Calculated properties

[r²SCAN+rVV10] stibioclaudetite (SbAsO3), Pb_Sb center, 1 in 8 (remark: doubtful: it includes the strain energy of another functional's geometry): energy of substitution = 1.41 eV
[r2SCAN] Mg3TiZn8 in P3m1, In_Mg center (next to 4 Mg and 12 Zn), 1 in 9: unit-cell edge length a = 5.101 Å, c = 8.365 Å, ⟨d⟩ from the doped site to its 16 NNs = 3.068 Å, change in average atomic volume = 0.583 %
[HSE06] full-Heusler MnCo2Al (110) surface, 8.0 Å film (remark: doubtful): E_vac − EF = 4.55 eV
[HISS] PbSnTe2, slab model of the (11-20) surface, about 9 Å thick ({110} on the underlying cubic axes), with Se for the outermost Te: electron affinity (EA) = 3.78 eV
[SG4] HfNbWC3 in P3m1, Ti_Hf center, 1 in 4: D(E) averaged from about 0.4 eV below to about 0.4 eV above EF = 0.294 states/eV per atom
[optB88-vdW] Sr2Au3Ga4Bi in P-4m2, Vac_Au^{0} center (8-fold site), 30-atom cell, from the pure elements (remark: doubtful: it includes the strain energy of another functional's geometry): formation energy E_f = 0.69 eV
[PBEsol] CoVO4 (100) surface in Cmcm, 8.1 Å film: E_vac − EF = 5.80 eV
[LDA (VWN)] NbIr2Cu in I4/mmm, Fe substituting for Cu, 20% Fe: D(E) averaged from about 0.4 eV below to about 0.4 eV above EF = 0.713 states/eV per atom, spin polarisation in the vicinity of the Fermi level = -7.27 %, total spin magnetic moment of the cell = 2.428 μ_B, max. atomic spin moment ms = 2.175 μ_B
[r2SCAN] PtAu3 in P-6m2, (11-20) surface, 4.2 Å film: mean NN distance = 2.721 Å, film thickness (nucleus to nucleus) = 2.808 Å, shortest interatomic distance = 2.496 Å
[vdW-DF-cx] Y3RuO6 in R-3, Cu_i^{0} center, 40-atom cell: total spin magnetic moment of the cell = 3 μ_B, max. atomic spin moment ms = 1.171 μ_B
[r2SCAN] Cs2TcF6 (11-20) surface in P-3m1, 9.3 Å film: mean NN distance = 2.178 Å, film thickness (nucleus to nucleus) = 8.748 Å, shortest interatomic distance = 1.881 Å
[HLE17] SrNi2F6 in P-31m, Cu substituting for Ni, 1 in 6: total spin magnetic moment of the cell = 11 μ_B, max. atomic spin moment ms = 1.715 μ_B